DFT results

* CaSb2 in Cmcm, (100) surface, 6.8 Å film: PBEsol specific surface energy 0.8 J/m2